Computed values

According to rev-vdW-DF2, *MoO(CH₃)Cl₂ → *Mo(CH₃)Cl₂ + *O over Mo(110) (remark: an earlier saddle may be higher; further bonds break past the saddle) has a Mo-O distance in the transition state (breaking bond) of 2.85 Å, a magnitude of the transition state's imaginary frequency (rigid slab) of 16 cm-1, a net Bader charge on the adsorbate in the transition state of -2.10 e and a zero-point correction to the forward barrier of -0.04 eV.